Relaxed structures from a DFT study of Ga on As's site near the interface of Al2O3 on cation-terminated In0.5Ga0.5As(001)

They can include metastable forms and reference structures, such as a clean host or a free molecule. Learned potentials proposed many of the starting structures, and made any amorphous part.

A periodic cell (Al58As47Ga29H2In28O98, charge +2), relaxed in HSE06:
262
Lattice="11.849 0 0 0 11.7451 0 0.4268 0.5867 31.418" pbc="T T T"
In 6.497 5.648 0.007
In 0.504 0.108 0.059
Ga 9.079 3.146 0.077
O 7.875 10.588 0.141
Ga 2.667 3.318 0.239
In 11.422 6.601 0.269
In 6.141 0.045 0.478
Ga 2.914 9.148 0.812
Ga 8.97 9.265 0.847
As 4.399 4.73 1.522
As 7.654 1.805 1.655
As 10.26 4.702 1.653
As 7.528 7.454 1.747
As 1.692 1.665 1.826
As 1.548 7.461 1.815
As 10.566 10.767 1.87
As 4.425 10.598 1.997
In 0.044 3.204 3.107
In 5.935 3.252 3.07
Ga 9.033 0.354 3.205
Ga 3.106 6.074 3.174
Ga 8.888 6.058 3.233
In 5.998 8.941 3.278
In 0.09 9.102 3.302
Ga 3.016 0.325 3.383
As 1.686 4.62 4.62
As 7.643 10.519 4.61
As 4.476 1.776 4.709
As 10.32 1.817 4.711
As 7.527 4.609 4.69
As 4.343 7.569 4.733
As 10.31 7.555 4.665
As 1.689 10.526 4.788
In 6.049 0.218 6.111
In 11.892 0.283 6.146
Ga 3.037 3.194 6.127
In 0.099 6.106 6.099
Ga 8.964 9.052 6.111
Ga 8.923 3.2 6.172
In 5.982 6.109 6.155
Ga 3.033 9.057 6.217
As 1.671 1.73 7.614
As 7.592 1.693 7.644
As 4.387 4.64 7.625
As 10.336 4.655 7.606
As 1.648 7.576 7.642
As 7.588 7.599 7.607
As 4.436 10.533 7.631
As 10.313 10.519 7.607
Ga 8.967 6.122 9.041
Ga 8.969 0.226 9.087
Ga 3.041 0.255 9.053
In 5.966 3.156 9.075
In 11.902 3.166 9.079
Ga 3.028 6.101 9.061
In 6.001 9.047 9.092
In 11.889 9.053 9.08
As 7.594 4.637 10.511
As 1.653 4.655 10.548
As 1.639 10.559 10.526
As 4.378 1.706 10.586
As 10.345 1.678 10.587
As 4.407 7.532 10.551
As 10.336 7.537 10.562
As 7.594 10.51 10.569
Ga 2.995 9.035 11.888
In 6.026 0.268 12.017
Ga 2.972 3.18 11.996
Ga 8.953 3.18 11.973
In 6.034 6.081 12.012
In 11.919 6.063 12.05
Ga 8.952 9 11.975
In 11.971 0.271 12.097
As 4.353 10.465 13.348
As 10.361 10.412 13.432
As 7.595 1.776 13.5
As 4.424 4.556 13.513
As 10.321 4.584 13.516
As 7.625 7.526 13.514
As 1.613 7.656 13.499
As 1.646 1.845 13.627
Ga 3.339 6.391 14.619
In 5.992 9.093 14.8
Ga 3.046 11.933 14.796
Ga 8.99 11.927 14.762
Ga 9.034 6.08 15.003
In 6.001 3.169 15.098
In 11.751 8.93 15.094
In 11.693 3.09 15.178
As 7.616 10.529 16.185
As 1.543 10.65 16.242
As 4.682 1.244 16.333
As 4.515 7.532 16.442
As 10.272 1.354 16.51
As 7.715 4.528 16.528
As 10.45 7.268 16.685
In 0.271 4.806 17.439
Ga 8.878 8.98 17.547
Ga 2.938 9.175 17.49
Ga 2.533 6.19 17.785
In 6.558 6.431 17.82
Ga 8.927 2.773 17.975
In 0.379 0.393 18.07
O 1.68 7.875 18.138
In 6.494 11.914 18.102
Ga 3.473 1.927 18.22
O 7.41 8.184 18.455
O 1.643 2.035 18.598
H 9.839 3.67 18.882
O 3.419 10.026 18.941
O 7.899 1.512 18.953
O 4.397 3.321 19.002
O 8.793 10.208 19.053
O 3.46 6.042 19.458
O 0.735 4.562 19.61
Al 0.896 8.276 19.633
O 4.139 0.868 19.653
O 5.997 10.561 19.742
Al 4.672 4.801 19.823
O 6.107 5.84 19.788
O 11.318 9.246 19.756
Al 7.327 9.365 19.81
O 11.691 11.694 20.002
Al 1.211 2.915 20.087
Al 10.18 10.669 20.134
Al 4.202 10.897 20.159
O 11.841 7.045 20.563
Al 8.036 1.487 20.782
Al 4.455 2.307 20.752
O 11.513 2.488 20.8
O 2.259 8.334 20.792
O 6.323 2.257 20.948
Al 3.13 6.858 20.998
O 9.601 0.516 21.105
O 2.637 2.947 21.119
Al 0.464 5.487 21.092
O 7.184 8.254 21.214
O 4.762 4.067 21.428
Al 6.242 6.728 21.363
Al 10.911 8.396 21.403
O 9.509 9.596 21.413
O 8.624 3.12 21.495
Al 11.468 0.845 21.65
O 3.276 10.627 21.75
O 2.13 5.634 21.829
Al 10.354 3.285 21.931
O 4.586 6.932 21.928
Al 6.847 3.699 21.971
O 7.396 11.969 21.972
O 10.978 4.937 22.131
O 4.381 1.157 22.223
Al 2.169 9.282 22.323
O 1.301 0.936 22.388
O 6.977 5.465 22.362
Al 3.067 4.134 22.451
O 9.856 7.418 22.466
Al 8.457 8.6 22.541
O 0.342 9.118 22.45
Al 6.049 1.091 22.706
Al 9.019 11.522 22.834
Al 2.903 12.06 22.853
O 10.893 11.456 23.009
O 11.069 2.339 23.237
O 6.589 2.713 23.404
Al 10.307 6.034 23.442
O 2.865 8.095 23.503
O 1.628 3.793 23.602
O 4.161 4.799 23.711
O 8.577 9.999 23.695
Al 1.104 2.082 23.793
Al 11.858 10.261 23.794
Al 3.826 6.598 23.855
O 7.614 7.729 23.859
O 8.902 1.206 23.962
O 1.857 10.368 23.962
Al 7.292 6.033 24.065
O 8.979 5.208 24.221
O 6.245 0.481 24.433
O 2.838 1.3 24.363
O 11.762 6.38 24.399
Al 7.406 1.792 24.653
Al 1.196 5.15 24.733
O 5.324 6.872 24.707
Al 10.361 1.727 24.925
Al 2.43 8.984 24.988
Al 8.206 8.975 25.129
O 12.136 1.488 25.23
Al 5.079 4.627 25.232
O 6.83 4.809 25.239
O 2.634 6.015 25.226
O 11.064 9.595 25.205
O 6.4 9.584 25.415
O 9.504 7.609 25.556
Al 8.586 4.184 25.715
Al 11.422 7.804 25.679
O 10.294 3.412 25.773
Al 3.727 1.472 25.902
Al 5.436 8.198 25.899
Al 6.13 11.249 25.915
O 4.665 3.028 25.961
O 7.896 2.567 26.087
O 1.278 8.351 26.128
O 3.75 8.795 26.108
O 9.788 0.545 26.29
O 1.078 4.346 26.306
O 4.618 11.834 26.567
O 8.64 9.749 26.699
Al 10.33 10.546 26.693
Al 0.772 1.087 26.846
O 4.557 5.376 26.859
Al 2.653 5.147 27.018
O 11.181 6.605 27.033
O 12.126 11.212 27.041
O 2.427 1.517 27.132
Al 11.462 3.71 27.098
Al 9.415 6.693 27.058
O 6.637 7.492 27.052
O 8.758 5.087 27.25
O 6.99 12.107 27.238
Al 8.507 1.325 27.404
Al 2.632 8.149 27.516
Al 4.881 3.694 27.729
O 11.582 2.11 27.866
O 1.956 6.514 27.947
Al 7.681 8.873 28.035
Al 5.643 6.358 28.081
O 3.136 3.853 28.199
O 10.865 9.485 28.199
O 4.221 7.616 28.285
O 6.291 4.648 28.436
Al 12.152 6.253 28.434
O 6.106 9.722 28.422
Al 5.448 12.166 28.382
O 4.937 2.139 28.484
O 8.818 2.719 28.542
O 8.902 7.5 28.47
O 2.008 9.569 28.62
Al 0.407 10.446 28.594
Al 8.03 4.261 28.715
O 11.797 4.54 28.683
Al 3.107 1.994 28.769
O 9.27 12.106 28.853
Al 10.622 1.429 29.239
O 3.747 11.942 29.157
Al 5.214 8.58 29.381
Al 10.033 8.51 29.456
O 8.486 9.546 29.505
O 6.166 7.114 29.724
O 11.486 7.227 29.67
Al 3.057 10.496 29.726
O 11.804 11.797 29.702
Al 8.101 11.194 29.796
O 1.737 2.165 29.914
O 6.54 12.051 29.85
Al 0.654 3.568 30.027
O 8.308 4.775 30.438
O 4.186 9.373 30.536
O 10.904 2.711 30.558
H 4.135 3.256 30.682
O 1.502 4.669 31.082
O 10.452 8.793 31.189
O 2.153 10.77 31.208

A periodic cell (Al58As48Ga28H2In28O98), relaxed in r2SCAN:
262
Lattice="11.849 0 0 0 11.7451 0 0.4268 0.5867 31.418" pbc="T T T"
In 6.517 5.658 0.022
In 0.465 0.133 0.07
Ga 9.087 3.162 0.104
O 7.874 10.618 0.149
Ga 2.666 3.333 0.249
In 11.43 6.622 0.278
In 6.129 0.083 0.479
Ga 2.901 9.181 0.853
Ga 8.974 9.295 0.862
As 4.393 4.752 1.515
As 7.656 1.829 1.663
As 10.261 4.725 1.662
As 7.539 7.48 1.747
As 1.694 1.679 1.827
As 1.553 7.475 1.828
As 10.559 10.792 1.887
As 4.42 10.63 2.008
In 0.055 3.224 3.119
In 5.931 3.28 3.083
Ga 9.032 0.376 3.224
Ga 3.115 6.087 3.186
Ga 8.889 6.083 3.245
In 6.003 8.967 3.286
In 0.089 9.121 3.318
Ga 3.013 0.35 3.399
As 1.709 4.63 4.621
As 7.654 10.538 4.61
As 4.478 1.795 4.713
As 10.326 1.838 4.712
As 7.535 4.632 4.694
As 4.349 7.584 4.73
As 10.31 7.571 4.671
As 1.698 10.543 4.795
In 6.059 0.237 6.121
In 0.116 6.118 6.101
Ga 8.97 9.072 6.126
In 11.9 0.305 6.167
Ga 3.052 3.209 6.151
Ga 8.939 3.224 6.18
In 5.989 6.13 6.177
Ga 3.04 9.066 6.225
As 1.69 1.747 7.622
As 7.615 1.712 7.631
As 4.399 4.653 7.637
As 10.357 4.672 7.598
As 1.667 7.576 7.636
As 7.603 7.622 7.61
As 4.448 10.538 7.614
As 10.318 10.534 7.608
Ga 9.001 6.147 9.042
Ga 8.977 0.248 9.1
Ga 3.063 0.253 9.055
In 6.006 3.177 9.093
In 11.923 3.193 9.105
Ga 3.034 6.104 9.092
In 6.003 9.064 9.113
In 11.899 9.051 9.079
As 4.418 1.694 10.549
As 7.659 4.66 10.493
As 4.416 7.541 10.548
As 1.681 10.525 10.492
As 10.354 1.696 10.581
As 1.671 4.663 10.575
As 10.337 7.565 10.567
As 7.608 10.531 10.568
Ga 2.991 9.008 11.934
In 11.987 0.226 12.034
In 6.049 0.283 12.049
Ga 3.046 3.161 11.991
Ga 8.99 3.214 12.008
In 6.088 6.104 11.991
Ga 8.956 9.034 12.01
In 11.937 6.117 12.082
As 4.371 10.464 13.339
As 4.48 4.608 13.396
As 10.363 10.463 13.439
As 1.67 1.762 13.508
As 7.619 1.814 13.509
As 10.333 4.643 13.546
As 7.63 7.562 13.52
As 1.644 7.652 13.528
Ga 9.063 0.286 14.807
Ga 3.059 6.063 14.785
Ga 3.015 11.881 14.791
In 5.937 9.057 14.856
In 5.945 3.202 15.062
In 11.91 3.216 15.094
Ga 9.029 6.133 15.057
In 11.714 8.914 15.088
As 7.629 10.592 16.139
As 2.199 4.266 16.177
As 4.658 1.229 16.312
As 4.431 7.49 16.339
As 1.549 10.582 16.273
As 10.371 1.569 16.497
As 7.655 4.558 16.528
As 10.418 7.318 16.738
Ga 2.887 8.979 17.509
Ga 8.823 9.004 17.495
In 6.409 6.476 17.754
In 0.381 0.418 18.043
Ga 8.912 2.865 17.991
Ga 3.425 1.983 18.15
In 1.682 5.692 18.146
In 6.476 11.943 18.059
O 1.52 7.78 18.194
O 7.329 8.214 18.403
O 1.625 2.043 18.658
O 7.905 1.522 18.932
O 4.395 3.302 19.028
H 9.689 3.721 19.021
O 3.249 9.934 18.966
O 8.74 10.204 19.082
O 3.369 5.983 19.53
O 4.054 0.858 19.62
Al 0.874 8.327 19.7
O 5.9 10.55 19.698
O 0.819 4.649 19.785
Al 4.645 4.813 19.809
O 6.06 5.882 19.782
O 11.271 9.26 19.82
Al 7.243 9.373 19.758
O 11.661 11.707 19.993
Al 1.197 2.951 20.114
Al 10.137 10.686 20.126
Al 4.103 10.881 20.093
Al 4.423 2.294 20.708
O 11.847 7.089 20.683
Al 8.023 1.501 20.757
O 11.491 2.528 20.82
O 6.297 2.221 20.939
O 2.247 8.34 20.855
Al 3.134 6.869 21.02
O 9.593 0.555 21.111
O 2.636 2.973 21.151
O 7.17 8.288 21.203
Al 0.482 5.546 21.252
Al 6.227 6.753 21.349
O 4.797 4.071 21.428
O 8.579 3.138 21.509
Al 10.886 8.448 21.464
O 9.503 9.687 21.498
Al 11.444 0.856 21.617
O 3.227 10.652 21.751
Al 10.312 3.314 21.939
Al 6.764 3.719 21.944
O 2.158 5.705 21.99
O 4.584 6.972 21.97
O 7.383 11.953 21.951
O 4.355 1.18 22.212
O 10.947 4.963 22.194
O 1.267 0.958 22.383
O 6.96 5.489 22.362
Al 2.157 9.304 22.365
Al 3.076 4.134 22.477
O 9.813 7.463 22.506
O 0.328 9.159 22.507
Al 8.409 8.644 22.552
Al 6.032 1.1 22.656
Al 9.003 11.514 22.815
Al 2.883 12.099 22.832
O 10.876 11.507 23.048
O 11.036 2.388 23.264
O 6.548 2.731 23.392
Al 10.271 6.071 23.472
O 1.603 3.804 23.617
O 2.864 8.143 23.564
O 4.164 4.801 23.725
O 8.53 10.026 23.739
Al 1.059 2.101 23.788
Al 3.794 6.607 23.832
Al 11.846 10.315 23.835
O 7.567 7.746 23.872
O 8.862 1.213 23.955
O 1.839 10.411 24.024
Al 7.271 6.039 24.059
O 8.955 5.226 24.246
O 6.206 0.492 24.409
O 2.814 1.337 24.352
O 11.745 6.41 24.415
Al 7.365 1.809 24.632
Al 1.172 5.16 24.739
O 5.275 6.86 24.741
Al 10.333 1.721 24.901
Al 2.415 9.027 25.04
Al 8.167 8.984 25.146
O 12.111 1.476 25.231
O 2.617 6.009 25.248
O 11.035 9.612 25.229
Al 5.057 4.673 25.253
O 6.81 4.83 25.26
O 6.358 9.587 25.429
O 9.475 7.618 25.567
Al 8.553 4.183 25.719
Al 11.404 7.824 25.695
O 10.255 3.402 25.785
Al 3.701 1.495 25.886
Al 5.401 8.199 25.911
Al 6.09 11.264 25.886
O 4.643 3.053 25.973
O 7.846 2.566 26.091
O 1.255 8.366 26.167
O 3.728 8.808 26.173
O 9.758 0.541 26.284
O 1.043 4.35 26.316
O 4.58 11.843 26.554
O 8.602 9.746 26.727
Al 10.294 10.55 26.707
Al 0.75 1.086 26.847
O 4.536 5.391 26.899
Al 2.628 5.148 27.026
O 11.156 6.612 27.043
O 2.404 1.528 27.129
Al 11.428 3.704 27.102
Al 9.389 6.692 27.065
O 6.597 7.5 27.077
O 12.104 11.212 27.063
O 6.955 12.097 27.229
O 8.742 5.08 27.263
Al 8.474 1.313 27.387
Al 2.605 8.148 27.56
Al 4.864 3.696 27.744
O 11.558 2.105 27.872
O 1.927 6.507 27.969
Al 5.615 6.362 28.116
Al 7.642 8.869 28.056
O 3.11 3.851 28.212
O 10.831 9.482 28.213
Al 12.12 6.248 28.446
O 4.183 7.609 28.355
O 6.067 9.736 28.448
Al 5.423 12.148 28.378
O 4.919 2.131 28.486
O 8.821 2.702 28.549
O 6.281 4.644 28.463
O 8.873 7.495 28.481
Al 12.219 10.449 28.62
Al 8.025 4.252 28.727
O 11.761 4.536 28.693
O 1.969 9.562 28.666
Al 3.086 1.99 28.769
O 9.242 12.083 28.835
Al 10.569 1.445 29.237
O 3.717 11.935 29.158
Al 5.19 8.59 29.422
Al 10.003 8.507 29.472
O 8.447 9.533 29.537
O 6.17 7.132 29.742
O 11.445 7.22 29.68
O 11.758 11.804 29.719
Al 3.025 10.5 29.759
Al 8.081 11.191 29.808
O 6.522 12.056 29.849
O 1.718 2.164 29.917
Al 0.64 3.572 30.032
O 8.323 4.779 30.439
O 10.895 2.71 30.573
O 4.169 9.394 30.575
H 4.119 3.269 30.684
O 1.497 4.682 31.077
O 10.462 8.834 31.191
O 2.126 10.788 31.24
